Calculated properties

Task: estimate the r²SCAN+rVV10 result for beta-manganese selenide.
Answer: formation energy -0.9 eV/atom
As measured, MnSe (cubic, Fm-3m) has a formation enthalpy of -149 kJ/mol (298 K).

Task: estimate the r²SCAN+rVV10 result for ScPtBi (space group F-43m).
Answer: net magnetic moment 0.0 μB/atom